Calculated properties

Within LAK + Landauer transport, the (20-21)[1-210] symmetric tilt grain boundary in hcp Ru (remark: the same calculation in r2SCAN missed its lab check) is found to have a specific resistance of 0.468 fΩ m², a mean electron reflection probability of 41.3 % and a Landauer conductance per area of 0.8825 ×10¹⁵ S/m².
Within r2SCAN + Landauer transport, Al replacing Ir at an asymmetric grain boundary of CsCl-type IrAl (Σ = 75, boundary planes (3 -4 0) and (2 -11 10), misorientation angle 52.2°) (antisite coverage 5.95 atoms/nm², most stable arrangement identified) (remark: this method missed its lab check on pure metals' clean boundaries; a lower structure may exist; may not be converged) is found to have a specific resistance of 15.6 fΩ m², a mean electron reflection probability (incident from the (3 -4 0) grain) of 82.7 %, a mean electron reflection probability (incident from the (2 -11 10) grain) of 82.9 % and a Landauer conductance per area of 0.05313 ×10¹⁵ S/m².
Within PBEsol + Landauer transport, the (413) twin boundary in MoSi2 with the C11b structure (remark: the same calculation in r2SCAN missed its lab check on pure metals' clean boundaries; sensitive to the cell, as the crystal has few channels) is found to have a specific resistance of 29.9 fΩ m², a mean electron reflection probability of 80.0 % and a Landauer conductance per area of 0.02673 ×10¹⁵ S/m².
the fcc Cu(111) / 6.8 C atoms per nm² / hcp Ru(0001) junction (listed from the bottom up, matched at 13:12 surface cells, strained by up to 1.4%, each crystal's close-packed rows turned from the last one's by 16°) was studied in PBEsol + Landauer transport (remark: the same calculation in r2SCAN missed its lab check on sharp joins of pure metals; an idealized interface), where its specific resistance equals 0.964 fΩ m², its mean electron reflection probability (incident from the lower Cu) equals 47.2 %, its mean electron reflection probability (incident from the upper Ru) equals 65.9 % and its Landauer conductance per area equals 0.5861 ×10¹⁵ S/m².
Within PBEsol + Landauer transport, the Σ3 (110) twist grain boundary in fcc Rh (remark: the same calculation in r2SCAN missed its lab check) is found to have a specific resistance of 0.453 fΩ m², a mean electron reflection probability of 51.1 % and a Landauer conductance per area of 1.128 ×10¹⁵ S/m².
the Σ3 (111)[1-10] symmetric tilt grain boundary (coherent twin) in fcc Au was studied in r2SCAN + Landauer transport (remark: this method missed its lab check), where its specific resistance equals 0.0324 fΩ m², its mean electron reflection probability equals 2.66 % and its Landauer conductance per area equals 0.8226 ×10¹⁵ S/m².
the (211) twin boundary of C54-structured TiSi2 (axes labelled so that a < b < c) was studied in r2SCAN + Landauer transport (remark: this method missed its lab check on pure metals' clean boundaries), where its specific resistance equals 2.38 fΩ m², its mean electron reflection probability equals 61.0 % and its Landauer conductance per area equals 0.2560 ×10¹⁵ S/m².
the (771)_1/(-5-57)_2 asymmetrical tilt boundary (Σ = 9, [1-10] axis) in f.c.c. aluminum was studied in r2SCAN + Landauer transport (remark: this method missed its lab check), where its specific resistance equals 0.444 fΩ m², its mean electron reflection probability (incident from the (771) grain) equals 37.3 %, its mean electron reflection probability (incident from the (-5-57) grain) equals 38.8 % and its Landauer conductance per area equals 0.8575 ×10¹⁵ S/m².
Within r2SCAN + Landauer transport, the heterostructure of two (110)-oriented body-centered cubic molybdenum leads separated by 4 atomic planes of (001)-oriented TiN in the rock-salt structure (layers given from bottom to top, coincidence supercell of 7:5:7 surface cells, strain ≤ 2.6%, close-packed directions rotated by 9° then 9° from one crystal to the next) (remark: this method missed its lab check on sharp joins of pure metals; an idealized interface) is found to have a specific resistance of 1.72 fΩ m², a mean electron reflection probability of 67.6 % and a Landauer conductance per area of 0.3936 ×10¹⁵ S/m².
Within PBEsol + Landauer transport, the Σ25 (430)[001] symmetric tilt grain boundary in rock-salt TiN (remark: the same calculation in r2SCAN missed its lab check on pure metals' clean boundaries) is found to have a specific resistance of 0.744 fΩ m², a mean electron reflection probability of 48.2 % and a Landauer conductance per area of 0.6479 ×10¹⁵ S/m².
the bcc Nb(110) / bcc W(110) junction (stack given from the bottom up, maximum strain 2.1%, parallel close-packed rows) was studied in PBEsol with spin–orbit coupling + Landauer transport (remark: the same calculation in r2SCAN missed its lab check; an idealized interface), where its specific resistance equals 1.39 fΩ m², its mean electron reflection probability (incident from the lower Nb) equals 76.9 %, its mean electron reflection probability (incident from the upper W) equals 39.7 % and its Landauer conductance per area equals 0.4204 ×10¹⁵ S/m².
the Al/TiN/Al trilayer of fcc Al(111) and N-terminated rock-salt TiN(111), 7 atomic planes thick (stacked bottom to top, max. strain 3.7%, parallel close-packed directions, aligned electrodes) was studied in LAK + Landauer transport (remark: the same calculation in r2SCAN missed its lab check on sharp joins of pure metals; an idealized interface), where its specific resistance equals 2.66 fΩ m², its mean electron reflection probability equals 77.8 % and its Landauer conductance per area equals 0.2923 ×10¹⁵ S/m².
the CsCl-type RuAl(110) / Ti-terminated rock-salt TiN(111) (7 atomic planes) / CsCl-type RuAl(110) junction (layers given from bottom to top, coincidence supercell of 6:10:6 surface cells, strain ≤ 1.6%, close-packed directions rotated by 19° then 19° from one crystal to the next) was studied in PBEsol + Landauer transport (remark: the same calculation in r2SCAN missed its lab check on sharp joins of pure metals; an idealized interface), where its specific resistance equals 3.26 fΩ m², its mean electron reflection probability equals 81.7 % and its Landauer conductance per area equals 0.2503 ×10¹⁵ S/m².
Within LAK + Landauer transport, the C49 ZrSi2(001) / 4 atomic planes of hcp Ru(0001) / C49 ZrSi2(001) junction (layers given from bottom to top, coincidence supercell of 4:17:4 surface cells, strain ≤ 2.5%, close-packed directions rotated by 10° then 10° from one crystal to the next) (remark: the same calculation in r2SCAN missed its lab check on sharp joins of pure metals; an idealized interface; may not be converged) is found to have a specific resistance of 5.48 fΩ m², a mean electron reflection probability of 66.8 % and a Landauer conductance per area of 0.1219 ×10¹⁵ S/m².
Within PBEsol + Landauer transport, the fcc Cu(111) / 3 atomic planes of N-terminated rock-salt TiN(111) / hcp Ru(0001) junction (layers given from bottom to top, coincidence supercell of 13:9:12 surface cells, strain ≤ 2.5%, close-packed directions rotated by 14° then 30° from one crystal to the next) (remark: the same calculation in r2SCAN missed its lab check on sharp joins of pure metals; an idealized interface) is found to have a specific resistance of 4.23 fΩ m², a mean electron reflection probability (incident from the lower Cu) of 81.9 %, a mean electron reflection probability (incident from the upper Ru) of 88.3 % and a Landauer conductance per area of 0.2013 ×10¹⁵ S/m².
O at 7.9 atoms per nm² sandwiched by CsCl-type RuAl(110) on either side (bottom-to-top order, close-packed directions parallel) was studied in r2SCAN + Landauer transport (remark: this method missed its lab check on sharp joins of pure metals; an idealized interface), where its specific resistance equals 2.06 fΩ m², its mean electron reflection probability equals 73.7 % and its Landauer conductance per area equals 0.3573 ×10¹⁵ S/m².
the Si-terminated fluorite NiSi2(111) homojunction at an interfacial F coverage of 8 atoms nm⁻² (listed from the bottom up, close-packed rows parallel, the two leads twinned) was studied in LAK + Landauer transport (remark: the same calculation in r2SCAN missed its lab check on sharp joins of pure metals; an idealized interface; a lower structure may exist), where its specific resistance equals 14.2 fΩ m², its mean electron reflection probability equals 88.7 % and its Landauer conductance per area equals 0.06257 ×10¹⁵ S/m².
the asymmetric 48.9° grain boundary (1 -4 0)/(-10 -2 7) (Σ51) in L12 Zr3Al was studied in r2SCAN + Landauer transport (remark: this method missed its lab check on pure metals' clean boundaries; may depend on the cell's size), where its specific resistance equals 3.05 fΩ m², its mean electron reflection probability (incident from the (1 -4 0) grain) equals 61.6 %, its mean electron reflection probability (incident from the (-10 -2 7) grain) equals 60.6 % and its Landauer conductance per area equals 0.2004 ×10¹⁵ S/m².
the hcp Ru(0001) / 1 atomic plane of bcc Ta(110) / hcp Ru(0001) junction (listed from the bottom up, matched at 11:9:11 surface cells, strained by up to 0.1%, each crystal's close-packed rows turned from the last one's by 5° then 5°) was studied in LAK + Landauer transport (remark: the same calculation in r2SCAN missed its lab check on sharp joins of pure metals; an idealized interface), where its specific resistance equals 0.767 fΩ m², its mean electron reflection probability equals 56.5 % and its Landauer conductance per area equals 0.7369 ×10¹⁵ S/m².
the asymmetric 27.8° grain boundary (2 -8 7)/(-10 4 1) (Σ13) in fluorite AuAl2 was studied in PBEsol + Landauer transport (remark: the same calculation in r2SCAN missed its lab check on pure metals' clean boundaries; may depend on the cell's size; may not be converged), where its specific resistance equals 0.973 fΩ m², its mean electron reflection probability (incident from the (2 -8 7) grain) equals 41.0 %, its mean electron reflection probability (incident from the (-10 4 1) grain) equals 42.7 % and its Landauer conductance per area equals 0.4305 ×10¹⁵ S/m².
Within PBEsol + Landauer transport, the Si-terminated fluorite CoSi2(111) / 4 atomic planes of bcc Ta(110) / Si-terminated fluorite CoSi2(111) junction (bottom-to-top order, 5:8:5 commensurate interface supercell (surface cells per layer), max. strain 1%, layer-to-layer twist of close-packed rows 25°, then 25°, top and bottom electrodes aligned) (remark: the same calculation in r2SCAN missed its lab check on sharp joins of pure metals; an idealized interface) is found to have a specific resistance of 2.44 fΩ m², a mean electron reflection probability of 67.1 % and a Landauer conductance per area of 0.2749 ×10¹⁵ S/m².
Within PBEsol + Landauer transport, the D022 Al3Ti(112) / 7.3 F atoms per nm² / D022 Al3Ti(112) junction (listed from the bottom up, close-packed rows parallel, the two leads twinned) (remark: the same calculation in r2SCAN missed its lab check on sharp joins of pure metals; an idealized interface; its magnetic state is unsure; a lower structure may exist) is found to have a specific resistance of 2.57 fΩ m², a mean electron reflection probability of 56.9 % and a Landauer conductance per area of 0.2212 ×10¹⁵ S/m².
the Σ33 (441)[1-10] symmetric tilt grain boundary in CsCl-type RhAl was studied in r2SCAN + Landauer transport (remark: this method missed its lab check on pure metals' clean boundaries), where its specific resistance equals 3.70 fΩ m², its mean electron reflection probability equals 60.6 % and its Landauer conductance per area equals 0.1640 ×10¹⁵ S/m².
Within PBEsol with spin–orbit coupling + Landauer transport, the Σ5 (001) twist grain boundary in bcc Ta (remark: the same calculation in r2SCAN missed its lab check) is found to have a specific resistance of 1.19 fΩ m², a mean electron reflection probability of 68.2 % and a Landauer conductance per area of 0.5728 ×10¹⁵ S/m².
Within r2SCAN + Landauer transport, the N-terminated rock-salt TiN(111) / C54 TiSi2(001) junction (stack given bottom-up, 7 surface cells matched to 3, strains of up to 2.3%, close-packed rows twisted 18° from one crystal to the next, shortest axis a, longest axis c) (remark: this method missed its lab check on sharp joins of pure metals; an idealized interface; it has moments that may be an artifact; a lower structure may exist) is found to have a specific resistance of 2.59 fΩ m², a mean electron reflection probability (incident from the lower TiN) of 80.6 %, a mean electron reflection probability (incident from the upper TiSi2) of 53.1 % and a Landauer conductance per area of 0.2580 ×10¹⁵ S/m².
Within PBEsol + Landauer transport, the Σ5 (310)[001] symmetric tilt grain boundary in CsCl-type NiAl (remark: the same calculation in r2SCAN missed its lab check on pure metals' clean boundaries) is found to have a specific resistance of 0.556 fΩ m², a mean electron reflection probability of 35.9 % and a Landauer conductance per area of 0.6453 ×10¹⁵ S/m².
Within PBEsol with spin–orbit coupling + Landauer transport, the interface in the body-centred cubic W(110)/CsCl-type RuSi(110) stack (bottom layer named first, 11:6 surface-cell coincidence, residual strain ≤ 2.1%, close-packed rows at 9° to those of the preceding crystal) (remark: the same calculation in r2SCAN missed its lab check on sharp joins of pure metals; an idealized interface) is found to have a specific resistance of 4.26 fΩ m², a mean electron reflection probability (incident from the lower W) of 80.0 %, a mean electron reflection probability (incident from the upper RuSi) of 56.3 % and a Landauer conductance per area of 0.1601 ×10¹⁵ S/m².
the W-W contact between bcc (110) faces with interfacial Cl at 12.3 at/nm² (bottom-to-top order, close-packed directions parallel) was studied in LAK + Landauer transport (remark: the same calculation in r2SCAN missed its lab check on sharp joins of pure metals; an idealized interface; a lower structure may exist), where its specific resistance equals 128 fΩ m², its mean electron reflection probability equals 98.9 % and its Landauer conductance per area equals 0.007710 ×10¹⁵ S/m².
Within r2SCAN + Landauer transport, the fcc Cu(001) / Al-terminated CsCl-type NiAl(001) junction (bottom layer named first, 5:4 surface-cell coincidence, residual strain ≤ 0.7%, close-packed rows at 27° to those of the preceding crystal) (remark: this method missed its lab check on sharp joins of pure metals; an idealized interface) is found to have a specific resistance of 0.616 fΩ m², a mean electron reflection probability (incident from the lower Cu) of 42.2 %, a mean electron reflection probability (incident from the upper NiAl) of 36.0 % and a Landauer conductance per area of 0.6351 ×10¹⁵ S/m².
Within PBEsol + Landauer transport, the bcc Mo(001) / Al-terminated θ-CuAl2(001) junction (bottom layer named first, 4:1 surface-cell coincidence, residual strain ≤ 2.5%, close-packed rows at 45° to those of the preceding crystal) (remark: the same calculation in r2SCAN missed its lab check on sharp joins of pure metals; an idealized interface) is found to have a specific resistance of 4.33 fΩ m², a mean electron reflection probability (incident from the lower Mo) of 85.5 %, a mean electron reflection probability (incident from the upper CuAl2) of 82.3 % and a Landauer conductance per area of 0.1936 ×10¹⁵ S/m².
Within LAK + Landauer transport, the Σ73 (830)[001] symmetric tilt grain boundary in fcc Ir (remark: the same calculation in r2SCAN missed its lab check) is found to have a specific resistance of 0.783 fΩ m², a mean electron reflection probability of 61.3 % and a Landauer conductance per area of 0.7820 ×10¹⁵ S/m².
Within r2SCAN + Landauer transport, the Σ35 (513)[11-2] symmetric tilt grain boundary in fcc Cu (remark: this method missed its lab check) is found to have a specific resistance of 0.105 fΩ m², a mean electron reflection probability of 10.8 % and a Landauer conductance per area of 1.030 ×10¹⁵ S/m².